Simulation summary

Formula, Symmetry, Functional, Result
CaLu2O4, Cmcm, DFT (PBE), E_f -3.31 eV atom⁻¹
tetragonal Np4Se5S4, P-42m, "the learned potential PET-OMATPES, at its own relaxed structure and not DFT's", volume after relaxation with a machine learning potential 23.95 Å³/atom; formation energy from a machine learning potential at its own optimized geometries -1.530 eV atom⁻¹; ΔE_MLIP vs. competing phases (all phases MLIP-relaxed) 122 meV/atom